S at the Σ7 (321)[-111] symmetric tilt grain boundary in fcc Ir, substituting for Ir 0.5 Å from the boundary plane, one solute atom per 0.83 nm² / r2SCAN meta-GGA (remark: this method missed its lab check) / E_seg relative to a substitutional site in bulk Ir (negative if bound): -1.40 eV